ωB97M-V/SMD//B3LYP-D4 run on aqueous cleavage of the Si-O bond of SiF-O at a corner of the prism Si6O9, on the edge between its two triangles, whose other corners bear H (a cluster model of SiO2) by F⁻, 3 further explicit waters, etchant at 1 mol/L, associative path (remark: this method missed its lab check) finished: electronic energy of the reactant complex relative to the separated reactants = -32.8 kJ/mol, electronic energy of the first transition state relative to the separated reactants (Si-F forms) = -26.3 kJ/mol, electronic energy of the first intermediate relative to the separated reactants (adduct) = -77.4 kJ/mol, electronic energy of the second transition state relative to the separated reactants (Si-O forms) = -61.3 kJ/mol, electronic energy of the second intermediate relative to the separated reactants (adduct) = -79.2 kJ/mol, electronic energy of the third transition state relative to the separated reactants (Si-O breaks and 3 H transfers) = -26.8 kJ/mol
ωB97M-V/SMD//B3LYP-D4 run on reaction of aqueous HF plus H3O⁺ that breaks the Hf–N bond in a HfF3-NH2 cluster representing the oxidized surface of hafnium nitride, 3 further explicit waters, etchant at 1 mol/L, its parts already together, a path on which the metal first binds the new group (remark: this method missed its lab check; includes the metal's uptake of water; the metal may hold too few waters) finished: electronic energy of the reactant complex relative to the separated reactants = -261.1 kJ/mol, electronic energy of the first transition state relative to the separated reactants (Hf-F forms and H transfer) = -239.8 kJ/mol, electronic energy of the intermediate relative to the separated reactants (with the bond whole and a new group other than water on the metal) = -272.4 kJ/mol, electronic energy of the second transition state relative to the separated reactants (Hf-N breaks and 2 H transfers) = -220.9 kJ/mol, electronic energy of the product complex relative to the separated reactants = -320.3 kJ/mol
ωB97M-V/SMD//B3LYP-D4 run on Si–Sb bond cleavage in Si(OH)3–SbH2 (cluster model of Sb-doped Si) by aqueous OH⁻, 3 further explicit waters, etchant at 1 mol/L, associative path (remark: this method missed its lab check) finished: electronic energy of the reactant complex relative to the separated reactants = -88.4 kJ/mol, electronic energy of the first transition state relative to the separated reactants (Si-O forms) = -40.7 kJ/mol, electronic energy of the first intermediate relative to the separated reactants (adduct) = -86.3 kJ/mol, electronic energy of the second transition state relative to the separated reactants (Si-Sb breaks) = -79.4 kJ/mol, electronic energy of the second intermediate relative to the separated reactants (with the bond broken and a new group on the center) = -144.4 kJ/mol, electronic energy of the third transition state relative to the separated reactants (H transfer) = -92.4 kJ/mol
ωB97M-V/SMD//B3LYP-D4 run on hydrolytic cleavage of the Ge–O bond in a Ge(OH)3-OSiH3 cluster representing the oxide of SiGe in water, 2 further explicit waters, in pure water, associative path (remark: this method missed its lab check) finished: electronic energy of the reactant complex relative to the separated reactants = -44.6 kJ/mol, electronic energy of the first transition state relative to the separated reactants (Ge-O forms) = -30.0 kJ/mol, electronic energy of the first intermediate relative to the separated reactants (adduct) = -39.4 kJ/mol, electronic energy of the second transition state relative to the separated reactants (2 H transfers) = -4.2 kJ/mol, electronic energy of the second intermediate relative to the separated reactants (adduct) = -5.1 kJ/mol, electronic energy of the third transition state relative to the separated reactants (2 H transfers) = -1.2 kJ/mol
ωB97M-V/SMD//B3LYP-D4 run on Hf–O rupture in Hf(OH)3–OZr(OH)3 by O–O-retaining H2O2 in aqueous medium (cluster model, doped or mixed HfO2), 3 further explicit waters, etchant at 1 mol/L, a path on which the metal first binds the new group (remark: this method missed its lab check; includes the metal's uptake of water; the metal may hold too few waters; forms with a further bridge, which can be much lower, were left out) finished: electronic energy of the reactant complex relative to the separated reactants = -150.6 kJ/mol, electronic energy of the first transition state relative to the separated reactants (Hf-O forms) = -139.3 kJ/mol, electronic energy of the first intermediate relative to the separated reactants (with the bond whole and a new group other than water on the metal) = -152.9 kJ/mol, electronic energy of the third transition state relative to the separated reactants (H transfer) = -174.7 kJ/mol
ωB97M-V/SMD//B3LYP-D4 run on the aqueous cleavage of the Si-Ge bond of SiH(GeH3)2-GeH3 (a cluster model of SiGe) by water (helped by H3PO4), 3 further explicit waters, etchant at 1 mol/L, direct path with no adduct (remark: this method missed its lab check) finished: electronic energy of the reactant complex relative to the separated reactants = -30.0 kJ/mol, electronic energy of the first transition state relative to the separated reactants (Si-O forms, Si-Ge breaks and 2 H transfers) = 81.7 kJ/mol, electronic energy of the intermediate relative to the separated reactants (with the bond broken and a new group on the center) = 68.1 kJ/mol, electronic energy of the second transition state relative to the separated reactants (3 H transfers) = 87.4 kJ/mol, electronic energy of the product complex relative to the separated reactants = -59.7 kJ/mol
ωB97M-V/SMD//B3LYP-D4 run on aqueous oxidation of the Si-B bond of SiH2(OH)-BH3⁻ (a cluster model of boron-doped silicon) by ClO⁻, 3 further explicit waters, etchant at 1 mol/L, one-step oxidation (remark: this method missed its lab check; continuum solvation is poor at so high a charge) finished: electronic energy of the reactant complex relative to the separated reactants = -37.0 kJ/mol, electronic energy of the transition state relative to the separated reactants (Si-O forms, B-O forms, Si-B breaks and O-Cl breaks) = 23.3 kJ/mol, electronic energy of the product complex relative to the separated reactants = -526.5 kJ/mol
ωB97M-V/SMD//B3LYP-D4 run on oxidation of the Ge–Si bond in the SiGe cluster model GeH2(SiH3)-SiH3 by H2O2 in aqueous solution, 2 further explicit waters, etchant at 1 mol/L, multistep oxidation (remark: this method missed its lab check) finished: electronic energy of the reactant complex relative to the separated reactants = -18.7 kJ/mol, electronic energy of the first transition state relative to the separated reactants (Si-O forms and 2 H transfers) = 68.8 kJ/mol, electronic energy of the intermediate relative to the separated reactants (with the bond whole) = 68.2 kJ/mol, electronic energy of the second transition state relative to the separated reactants (Ge-O forms, Ge-Si breaks, O-O breaks and H transfer) = 90.5 kJ/mol, electronic energy of the product complex relative to the separated reactants = -450.6 kJ/mol
ωB97M-V/SMD//B3LYP-D4 run on silicon cluster Si(SiH3)2F-H: Si-H cleavage by acid hydrolysis with aqueous H3O⁺, 3 further explicit waters, etchant at 1 mol/L, associative path (remark: this method missed its lab check; probably too high, as the hydronium must stay beside the bond) finished: electronic energy of the reactant complex relative to the separated reactants = -25.9 kJ/mol, electronic energy of the intermediate relative to the separated reactants (adduct) = -2.6 kJ/mol, electronic energy of the second transition state relative to the separated reactants (Si-H breaks and 2 H transfers) = 59.6 kJ/mol, electronic energy of the product complex relative to the separated reactants = -67.7 kJ/mol
ωB97M-V/SMD//B3LYP-D4 run on aqueous cleavage of the Ge-O bond of Ge(GeH3)3-OH (a cluster model of germanium) by acid hydrolysis with H3O⁺, 3 further explicit waters, etchant at 1 mol/L, associative path (remark: this method missed its lab check) finished: electronic energy of the reactant complex relative to the separated reactants = -55.0 kJ/mol, electronic energy of the first transition state relative to the separated reactants (Ge-O forms and H transfer) = -30.0 kJ/mol, electronic energy of the intermediate relative to the separated reactants (adduct) = -48.0 kJ/mol, electronic energy of the product complex relative to the separated reactants = -54.5 kJ/mol
ωB97M-V/SMD//B3LYP-D4 run on breaking of the Si-O bond in a cluster model of SiO2, Si(OSiH3)F2-OSiH3, on reaction with HF2⁻ in the aqueous phase, 1 further explicit water, etchant at 1 mol/L, associative path (remark: this method missed its lab check; with so few waters the separated reactants lie too high, so the etchant seems too reactive) finished: electronic energy of the reactant complex relative to the separated reactants = -43.6 kJ/mol, electronic energy of the first transition state relative to the separated reactants (Si-F forms) = -46.2 kJ/mol, electronic energy of the first intermediate relative to the separated reactants (adduct) = -69.4 kJ/mol, electronic energy of the second transition state relative to the separated reactants (Si-O forms) = -44.4 kJ/mol, electronic energy of the second intermediate relative to the separated reactants (adduct) = -55.2 kJ/mol, electronic energy of the third transition state relative to the separated reactants (Si-O breaks and 2 H transfers) = -37.0 kJ/mol
ωB97M-V/SMD//B3LYP-D4 run on the aqueous cleavage of the Si-N bond of Si(OSiH3)2(NH2)-NHSiH3 (a cluster model of silicon oxynitride) by HF2⁻ with NH4⁺, 3 further explicit waters, etchant at 1 mol/L, its parts already together, associative path (remark: this method missed its lab check) finished: electronic energy of the reactant complex relative to the separated reactants = -42.1 kJ/mol, electronic energy of the first transition state relative to the separated reactants (Si-F forms) = -49.4 kJ/mol, electronic energy of the first intermediate relative to the separated reactants (adduct) = -112.2 kJ/mol, electronic energy of the second transition state relative to the separated reactants (Si-F forms) = -72.7 kJ/mol, electronic energy of the second intermediate relative to the separated reactants (adduct) = -112.3 kJ/mol, electronic energy of the third transition state relative to the separated reactants (H transfer) = -93.5 kJ/mol